crystal & space group & theory & distance to the next valence band [eV] \\
\hline
trigonal AcLi$_{2}$NaAs$_{2}$ & P-3m1 & r2SCAN meta-GGA & 0.03 \\